First-principles data

We ran PBE+D3 on AsPF10 (space group P-1) and found that its CBM effective mass is 1.55 m0.
When Ga4Al2P5As (space group Pmm2) is calculated with r2SCAN meta-GGA, the CBM effective mass is 0.37 m0.
When Na3CuBr4 (space group P-43m) is calculated with PW91, the CBM effective mass is 0.35 m0.
When WMoS4 (space group R3m) (+0.75% biaxial strain in the (0001) plane) is calculated with r2SCAN meta-GGA, the CBM effective mass is 0.65 m0.
We ran DFT (PBEsol) on CsCuCl3 (space group C2221) and found that its CBM effective mass is 3.62 m0.
When In2Al3N5 (space group R-3m) (+1.2% biaxial strain in the (0001) plane) is calculated with DFT-LDA, the CBM effective mass is 0.32 m0.
When Ge4SSe2Te (space group Pm) (-1% uniaxial strain along [010]) is calculated with rev-vdW-DF2, the CBM effective mass is 0.25 m0.
When Si2GeO6 (space group C222) (+2% biaxial strain in the (001) plane, other dimensions held) is calculated with r2SCAN meta-GGA, the CBM effective mass is 0.53 m0.
When Hf2GeSiO8 (space group Cmm2) is calculated with r2SCAN meta-GGA, the CBM effective mass is 0.76 m0.
When WMo3Se2Te6 (space group P3m1) (+3% uniaxial strain along [1-100]) is calculated with vdW-DF-C09, the CBM effective mass is 0.80 m0.
When TiSiO4 (space group I-4) is calculated with r2SCAN meta-GGA (remark: doubtful), the CBM effective mass is 3.89 m0.
When orthorhombic NaOH (+4.5% biaxial strain in the (001) plane) is calculated with DFT (PBEsol), the CBM effective mass is 0.48 m0.